DFT results

thoreaulite (Ta2SnO6), wavelength: 532 / HSE06 / refractive index at 532 nm on HSE06's bands 2.34 / birefringence at 532 nm on HSE06's bands 0.169